DFT results

1. SnS2, sheet: HSE06@PBE IP 7.38 eV
2. ordered Zr0.25Ti0.75O2 [Cm]: vdW-DF-cx+U calculated smallest direct gap 3.503 eV
3. Hg2Zn2SSe3 [Pm]: r2SCAN V/N 25.2 Å^3/atom
4. Sr2Ge2As3Cl3 [Cm], on the lattice of Sr2Sn2As3Cl3: optB88-vdW calculated energy band gap 0.23 eV
5. cubic BaSi2 [P4132]: HSE06+D3(BJ) calculated energy band gap 0.39 eV [observed: BaSi2 (orthorhombic, BaSi2 type, Pnma): band gap 1.3 eV (300 K, indirect; one of two listed values)]
6. In7Bi [P-6m2]: PBEsol E_f 0.02 eV atom⁻¹
7. SnSe2 [I-42d], using the GeSe2 cell parameters: HSE06@PBE calculated energy band gap 1.87 eV [observed: unstrained SnSe2 (phase not stated): band gap 1.0 eV (single crystal, indirect)]
8. HfSn2GeO8 [Cm]: vdW-DF2 V/N 14.5 Å^3/atom